Simulation summary

DFT-LDA run on ScAlSb2 (space group P3m1) finished: bulk modulus B0 = 50 GPa
DFT (PBEsol) run on LiInO2 (space group R-3m) finished: bulk modulus B0 = 102 GPa